{"compound": "Ti₂Hf₂CN₃", "space_group": "Pmmm", "system": "lattice fixed to that of Hf₂Zr₂CN₃", "method": "OFR2", "N(E) within ~0.2 eV of E_F [states/eV per atom]": 0.387}
{"compound": "Sr₄Ga₂Al intermetallic", "space_group": "R3̄m", "method": "BEEF-vdW", "N(E) within ~0.2 eV of E_F [states/eV per atom]": 0.870}
{"compound": "La2Ni3P4", "space_group": "P-4m2", "method": "LAK", "N(E) within ~0.2 eV of E_F [states/eV per atom]": 0.389}
{"compound": "Ta₂W₃Mn intermetallic", "space_group": "R3̄m", "method": "DFT-PBEsol", "N(E) within ~0.2 eV of E_F [states/eV per atom]": 1.088, "spin polarization around the Fermi energy [%]": 23.22, "G_VRH [GPa]": 83.81, "Young's modulus (Voigt–Reuss–Hill average) [GPa]": 227.1, "c11 [GPa]": 412.9, "c12 [GPa]": 215.7}